Calculated properties

ScZrP (Pnma) | PBEsol | net magnetic moment 0.00 μB per atom